First-principles data

We ran DFT (PBEsol) on Li substituting for Mg (10-fold site) in Mg4AlSb (R-3m) (1 in 16) and found that its DOS within ~0.4 eV of E_F is 0.240 states/eV per atom.

When AgInTe2 (I-42d) is calculated with DFT-LDA, the G_H is 15.62 GPa, the Young's modulus (Voigt–Reuss–Hill average) is 42.42 GPa, the stiffness matrix element C11 is 62.49 GPa, the stiffness matrix element C12 is 43.55 GPa, the stiffness matrix element C13 is 43.48 GPa and the stiffness matrix element C33 is 62.01 GPa.